Calculated properties

cubic AuPF<sub>6</sub> [F-43m, No. 216] was studied in HSE06, where its calculated band gap equals 3.33 eV. orthorhombic Sn<sub>2</sub>BiAsSe<sub>5</sub> [Cmc2<sub>1</sub>, No. 36] was studied in PBEsol, where its theoretical density equals 6.223 g cm⁻³, its average nearest-neighbor distance equals 2.750 Å, its unit-cell edge length a equals 3.921 Å, its b-axis length equals 17.00 Å, its c-axis length equals 14.67 Å and its average nearest-neighbor distance at the 6-coordinate As site equals 2.700 Å. tetragonal V<sub>3</sub>Ni<sub>4</sub> [I4/mmm, No. 139] was studied in MACE-MPA-0 (machine-learned potential) (remark: without LO-TO splitting), where its ω<sub>max</sub>(Γ) equals 229 cm-1. trigonal ZrV<sub>2</sub>SiC<sub>4</sub> [P3m1, No. 156] was studied in PBEsol, where its E<sub>f</sub> equals 0.02 eV per atom.